DFT results

Crystal	Space group	Method	G [GPa]	Young's modulus of elasticity [GPa]	Poisson's ratio	Density [g/cm3]	Bulk modulus [GPa]	Universal anisotropic index	observed
rhombohedral YSc2Pd4In	No. 166	r2SCAN meta-GGA	32.7	89.6	0.37	8.04	115	0.27	-
rhombohedral Y3ZrNi8	No. 160	r2SCAN meta-GGA	59.8	157	0.31	7.79	140	0.18	-
monoclinic Ca2NbMoO6	No. 14	r²SCAN+U	87.2	224	0.28	4.95	172	0.35	-
tetragonal HfPd4Au4	No. 139	r2SCAN meta-GGA	52.6	143	0.36	15.6	168	0.60	-
monoclinic LaZn11Ga	No. 12	r2SCAN meta-GGA	53.9	134	0.24	7.45	85.5	0.33	-
monoclinic Zr3Sn2S8	No. 12	r²SCAN+rVV10	20.6	54.5	0.32	4.02	50.8	1.4	-
orthorhombic Mg5Sb	No. 65	r2SCAN meta-GGA	18.9	49.6	0.31	2.98	44.2	0.74	-
YSc2Pt9	P4/mmm	r2SCAN meta-GGA	87.2	229	0.31	16.5	205	0.22	-
tetragonal Ca2Pt3Ga4Sn	No. 115	r2SCAN meta-GGA	23.5	65.4	0.39	9.00	96.5	0.13	-
Sr2LaZn2As4	C2/m	r²SCAN+rVV10	34.7	86.6	0.25	5.58	56.4	0.34	-
huntite-type dysprosium aluminum borate	-	r2SCAN meta-GGA	91.5	239	0.31	4.43	197	0.81	-
orthorhombic Sc2Zn3In3	No. 47	r2SCAN meta-GGA	47.9	119	0.24	6.78	77.1	0.12	-
Y5HfRh6	Immm	r2SCAN meta-GGA	33.4	92.0	0.38	8.81	125	0.22	-
orthorhombic ZrNiZn2	No. 59	r2SCAN meta-GGA	48.2	129	0.34	7.67	130	0.77	-
orthorhombic Ca2Pd2Ag	No. 71	r2SCAN meta-GGA	24.1	64.9	0.34	6.11	68.2	0.86	-
orthorhombic SrLa4Al4TiO15	No. 65	r2SCAN meta-GGA	136	335	0.23	6.23	206	0.16	-
rhombohedral Ca4HfTa3N8	No. 166	r2SCAN meta-GGA	155	371	0.20	8.43	205	0.07	-
BaNb2F12	P1	r2SCAN meta-GGA	7.6	20.1	0.33	3.70	17.2	2.2	-
HfTaN	P4/nmm	r2SCAN meta-GGA	123	314	0.28	14.7	233	0.14	-
Hf3O3N2	Cmcm	r2SCAN meta-GGA	83.0	218	0.31	9.10	194	0.88	-
TaF5	Pnma	r²SCAN+rVV10	6.5	17.3	0.32	5.07	15.0	12	TaF5 (monoclinic, C2/m): density = 5 g/cm³ (298 K)
C2N3S3	P21/c	r²SCAN+rVV10	8.3	21.0	0.27	2.24	13.7	1.8	-
orthorhombic VCr2Ir5	No. 71	r2SCAN meta-GGA	189	466	0.23	16.9	289	0.48	-
rhombohedral Mn2Ru4GaGe	No. 166	r2SCAN meta-GGA	131	331	0.26	10.3	231	0.23	-